crystal & symmetry & case & theory & remark & result \\
\hline
ScTi$_8$O$_6$ (scandium titanium oxide) & P$\bar{3}$m1, trigonal & - & r²SCAN & the magnetic order is undecided & magnetic moment per atom 0.0 μ_B/atom \\
Hf$_4$C$_2$O & C2/m, monoclinic & - & r²SCAN & - & modulus of rigidity 121 GPa; elastic modulus (E) 301 GPa \\
β-FeB(210) surface & Pnma, orthorhombic & - & RPBE & - & DFT-RPBE adsorption energy E$_{ad}$ of molecularly adsorbed N$_2$ -0.17 eV \\
Pd5Tl3 & C2/c & (33-1) surface & r²SCAN & - & surface energy σ 1.0 J m-2 \\
SrSc$_2$Hf$_4$S$_{12}$ (strontium scandium hafnium sulfide) & P$\bar{3}$1m, trigonal & - & a fit to the RPA's screening (on r2SCAN's bands) & - & inverse screening length 1.26 Å⁻¹ \\
Li-Mn-Pt compound LiMn$_2$Pt$_5$ & Cmmm, orthorhombic & - & r²SCAN & - & bulk modulus K 180 GPa \\
Zr$_5$Pb$_2$B$_8$ (zirconium lead boride) & P$\bar{6}$m2, hexagonal & - & r²SCAN & - & surface energy weighted by Wulff facet area fractions 0.64 J m-2; area fraction of the dominant facet family in the Wulff shape 81 %; Wulff shape flatness 8; degree of elongation of the equilibrium particle shape 1; Wulff shape sphericity Ψ 0.49 \\
Ni$_2$GeO$_4$ & Pnma, orthorhombic & - & r2SCAN+U & - & mean atomic volume 11 A^3/atom \\